LiTaOsSi (space group No. 216) by DFT-HSE06 -> theoretical Eg 1.1 eV